LaLuNb₂S₈ (I4̄)
functional: r²SCAN+D3(BJ)-ATM
remark: doubtful: it includes the strain energy of another functional's geometry
energy of mixing from LaNbS4 and LuNbS4 in the I41/a structure: 10.35 meV/atom